crystal  space group  method  mean separation ⟨d⟩ between gallium and its 2 closest neighbors [angstrom]
Ga2In2N3Sb  Pm, No. 6  DFT-r2SCAN  1.971